Simulation summary

Within DFT-r2SCAN, monoclinic SrMoO₄ (P2₁/c) (300 K) is found to have a wavenumber below which modes carry 50% of the heat in a polycrystal with 100 nm grains of 64 cm⁻¹ and a wavenumber below which modes carry 90% of the heat in a polycrystal with 100 nm grains of 331 cm⁻¹.